Computed values

According to r2SCAN+rVV10//rev-vdW-DF2, Ti8C5 [R-3m] (remark: not checked against measurements) has a Gibbs free energy of formation at 200 °C (harmonic approximation) of -0.869 eV per atom, a Gibbs free energy of formation at 300 °C (harmonic approximation) of -0.864 eV per atom and a Gibbs free energy of formation at 400 °C (harmonic approximation) of -0.860 eV per atom.

At the ωB97X-D3(BJ) level, the gas-phase oxidative addition RhCp + Si2H6 → Rh(SiH3)2Cp shows a Hirshfeld charge of the rhodium atom in the product of 0.24 e.

According to rev-vdW-DF2, an adlayer of CHC on Mo/N-terminated β-Mo2N(001) (1.08 nm² cell) (remark: the surface itself rearranges; a forced packing, past saturation) has a work function at a coverage of 13.0 per nm² of 3.84 eV and a q_Bader per adsorbate (average, 13.0 nm⁻²) of -0.60 e.

At the HSE06 (partly with r2SCAN force constants) + T-matrix and Boltzmann transport level, Si-site Ga in 3C-SiC [F-43m] (defects of charge -1, ignoring scattering from mobile carriers) (remark: the same calculation in r2SCAN missed its lab check on dopants that give free carriers; the defect's scattering is probably a little low; may not be converged in the phonon mesh) shows a number density of defects degrading the 300 K lattice thermal conductivity by 10% of 3.7e+18 per cm³ and a number density of defects degrading the 300 K lattice thermal conductivity by 50% of 8.9e+19 per cm³.

According to RPBE//rev-vdW-DF2, CHCHCCHC* → CCHCCHC* + H* on Rh(111) (remark: not checked against measurements) has a reaction energy E_rxn, non-interacting separate adsorbates of 0.35 eV.

According to RPBE//r2SCAN+rVV10, the reaction Hf(hfac)3* + Cl* + Hhfac(g) → Hf(hfac)4* + HCl(g) at a top Hf atom (originally bonded to 4 O and 3 Cl) on m-HfO2(-111) chlorinated to 9.2 Cl per nm² (surface area of 1.31 nm² per cell) (remark: not checked against measurements; a state may be metastable; crowded by its periodic images; includes the strain of a crowded layer; may include a rearrangement of the surface) has a ΔE of ligand uptake of 0.45 eV.

At the HSE06 on r2SCAN geometries level, an In atom (neighbours O at 2.07, 2.13, 2.15, 2.23 and 2.24 Å; nearest metal Zn at 3.03 Å; 2.29 Å from the defect) at an O vacancy (charge +1; the missing O was bonded to 3 In; nearest metals In at 1.8 Å, In at 2.3 Å, In at 3.4 Å, In at 3.6 Å and In at 3.7 Å) in a-In-Zn-O (cation ratio In:Zn = 2:1) (remark: not checked against measurements; a learned potential made the glass; it may ionize in a larger cell; this method's Ga and In couplings were 30 to 70% too small in two measured radicals; the isotropic part lacks core polarization; this form is never the stable one in HSE06) shows a Fermi contact term for ¹¹⁵In of 712 MHz, an A_min(¹¹⁵In) (hyperfine principal value of smallest magnitude) of 675 MHz, a ¹¹⁵In A-tensor principal value (middle by absolute value) of 678 MHz and a largest-magnitude principal value of the ¹¹⁵In hyperfine tensor of 783 MHz.

According to optB88-vdW//rev-vdW-DF2, CH3C(C)C(C)CH2* → CH3C(C)C(C)CH* + H* on Ru(10-11) (remark: the same calculation in rev-vdW-DF2 missed its lab check) has a forward activation barrier from the adsorbed reactant of 0.80 eV.

According to r2SCAN + spin-orbit coupling + a Boltzmann size-effect model, L21 Ru2NbAl (Fuchs–Sondheimer p = 0, no grain-boundary scattering, averaged over orientations) (remark: not checked against measurements; its bulk resistivity comes from a calculation that missed its lab check; it has a gap in HSE06, so may be no metal) has a resistivity of a 5 nm wide square wire at 295 K of 498 micro-ohm cm, a resistivity of a 10 nm wide square wire at 295 K of 277 micro-ohm cm, a resistivity of a 20 nm wide square wire at 295 K of 164 micro-ohm cm and a resistivity of a 50 nm wide square wire at 295 K of 94.3 micro-ohm cm.

According to PBEsol, a single Ru adatom on Cu(111) with Mg in a quarter of its top layer (remark: not checked against measurements; functionals disagree on its spin; the added element's arrangement is assumed) has an adatom migration barrier for hopping in the most favorable direction of 0.875 eV and an E_a (exchange mechanism, adatom with surface atom) of 0.890 eV.

At the transition-state theory on HSE06-D3(BJ)//r2SCAN+rVV10 with a CCSD(T) cluster correction level, the reaction GeH3SiH3(g) + H* → SiH3* + GeH4(g) (exchange with a surface group; the molecule's Si atom gives one of its own H atoms to the leaving group, and takes the surface's) at a surface Si atom on H-passivated Si(110) (in-plane supercell area of 1.25 nm²) (remark: not checked against measurements) shows a decadic logarithm of the unimolecular rate constant (s⁻¹) for reaction of the adsorbed complex at 800 °C of 2.7.

At the rev-vdW-DF2 level, the elementary step CH3CO* + O* → CH2CO* + OH* on W(110) (remark: this method missed its lab check) shows an E_a relative to separately adsorbed reactants of 1.47 eV.